DFT results

Formula & Space group & Case & Functional & Remark & ΔE$_{f}$ [eV per atom] \\
\hline
Nb2W2O11 & R-3m & - & r2SCAN+D3(BJ) & - & -2.52 \\
Ta$_{3}$Mo$_{2}$ & I4/mmm, #139 & - & N12 & doubtful: it includes the strain energy of another functional's geometry & -0.16 \\
MgCu$_{2}$Se$_{2}$ & R$\bar{3}$m, #166 & - & DFT-HSE06 & - & -0.69 \\
SrCaMg4As2P2 & Cmmm & - & MACE-MPA-0 (machine-learned potential) & - & -0.77 \\
In$_{2}$Al$_{2}$BAs$_{4}$P & Cm, #8 & - & DFT-PBEsol & - & -0.13 \\
Ag$_{12}$SnGeS$_{2}$O$_{16}$ & I$\bar{4}$m2, #119 & - & DFT-PBEsol & - & -0.74 \\
hexagonal TbH3O3 & P63/m & - & MACE-MPA-0 (machine-learned potential) & - & -2.12 \\
TiCo$_{3}$Al$_{2}$ & P4/mmm, #123 & - & MACE-MPA-0 (machine-learned potential) & - & -0.55 \\
Na$_{4}$In$_{4}$As$_{3}$P & P1, #1 & - & SevenNet-l3i5 (machine-learned potential) & - & -0.36 \\
Ti8Ir2Ga & C2/m & - & DFT (LDA) & doubtful: it includes the strain energy of another functional's geometry & -0.48 \\
1T-platinum diselenide & - & nanosheet, 1 layer & DFT-r2SCAN & doubtful: it includes the strain energy of another functional's geometry & -0.43 \\
CaAuBi & F-43m & - & r2SCAN-L & doubtful: it includes the strain energy of another functional's geometry & -0.74 \\
SrY2F8 & C2 & - & DFT-PBEsol & - & -4.06 \\
MgYAl & P$\bar{6}$2m, #189 & - & DFT-PBEsol & - & -0.33 \\
IrBiSe & P2$_{1}$/c, #14 & - & DFT-PBEsol & - & -0.23 \\
In$_{3}$Ga$_{5}$Al$_{2}$As$_{2}$Sb$_{8}$ & Pm, #6 & - & rSCAN & doubtful: it includes the strain energy of another functional's geometry & -0.24 \\
In10Sn4Bi & I4/m & - & DFT-r2SCAN & - & 0.07 \\
SrAgTeF & P4/nmm, #129 & - & r2SCAN+SOC & - & -2.15 \\
CaCdZnNAs & P2$_{1}$/m, #11 & - & PET-MAD-S 1.6 (machine-learned potential) & - & -0.53 \\
PdCuZnAl & P4mm, #99 & - & MACE-MPA-0 (machine-learned potential) & - & -0.45 \\
Y3IrO7 & C2221 & - & mBEEF & not the ground state; doubtful: it includes the strain energy of another functional's geometry & -2.95 \\
Sb2OSSe & C2/m & two-dimensional (2D) nanosheet, 1 layer & DFT (LDA) & doubtful: it includes the strain energy of another functional's geometry & -0.53 \\
Sc$_{4}$BBi$_{2}$ & I4/mmm, #139 & - & DFT-r2SCAN & - & -0.75 \\
Sc$_{3}$FeRu$_{2}$Si$_{3}$ & Amm2, #38 & - & DFT-PBEsol & - & -0.86 \\